{"compound": "MgGePBi", "space_group": "R3m, no. 160", "system": "at a pressure of 4 GPa", "method": "revPBE", "mean Fermi velocity ⟨vF⟩ [10⁵ m/s]": 8.511}
{"compound": "Ir5Sn7", "space_group": "I4mm", "method": "PBE", "V/N [Å3/atom]": 20.5}